Computed values

1. PbLi₂GeS₃Se in Cmm2, #35, 44% unlike-species pairs, Cm ordering: SCAN+rVV10 (remark: doubtful: it includes the strain energy of another functional's geometry) energy relative to the Cm ordering with 50% unlike pairs 4.054 meV per atom
2. SnAg₂MgTe₃Se in Cm, #8: r²SCAN energy relative to the Cm ordering with 50% unlike pairs 0.024 meV per atom
3. Ag2CdSiSeTe3 in Aem2, Cm order with 42% unlike pairs: GGA-PBEsol energy relative to the Cm ordering with 50% unlike pairs 0.883 meV per atom
4. HgAg₂GeSeTe₃ in Ama2, #40: GGA-PBEsol energy relative to the Cm ordering with 50% unlike pairs 5.751 meV per atom